| Crystal | System | Theory | Remark | Result |
|---|---|---|---|---|
| the reaction AlI* → Al* + I* on Al/Rh-terminated RhAl(110) precovered with 7.9 P per nm² | 1.01 nm² cell | RPBE//rev-vdW-DF2 | the surface itself rearranges; the layer rearranges into a lower form than its reference; the layer has a lower arrangement that the search missed; counts from the reactant's rearranged layer; the search may have missed a lower arrangement of the layer | activation energy from the adsorbed reactant 1.43 eV |
| amorphous mixed oxide of indium, gallium and zinc in the atomic proportions 3:1:1 | O atom (neighbours Ga at 1.87 Å (which has 4 O), In at 2.09 Å (5 O), In at 2.16 Å (5 O)), quenched sample no. 6, free of defects, convolved with a 1 eV broadening function, energies calibrated on the observed peak of ZnO | r²SCAN with a full core hole | such values missed their lab check; a learned potential made the glass | X-ray absorption onset E_onset at the O K edge (0.25 Mb criterion) 531.90 eV; center of mass of the O K-edge XAS spectrum between 528 and 548 eV 538.58 eV; O K-edge NEXAFS peak position (1st of 4) 533.7 eV; E_peak (O K-edge XAS, 2nd of 4 peaks) 536.1 eV; position of the 3rd of 4 oxygen K-edge X-ray absorption peaks 542.1 eV; O K-edge XAS peak position (4th of 4 peaks) 545.4 eV |